* SrNiScSe₃ [Cmcm]: HSE06 hybrid DFT calculated VBM–CBM gap 0.9 eV
* Ba₆NiAg₂ [P2₁/c]: r2SCAN meta-GGA calculated VBM–CBM gap 0.0 eV